With DFT-PBEsol, we obtain for Co3Pt intermetallic (space group Pmmn) a ρph(300 K) along the most conductive axis of 3.65 micro-ohm cm, an average current spin polarisation with electron–phonon scattering alone of 86 %, an absolute value of the average spin polarisation of the phonon-limited current of 86 % and a maximum spin polarization of the phonon-limited current over all directions of 88 %.
Experimentally, Ga0.5In0.5Sb (alloy, F-43m) has a band gap of 0.43 eV. With r2SCAN+rVV10, we obtain for InGaSb2 (space group I-42d) a calculated direct band gap of 0.28 eV.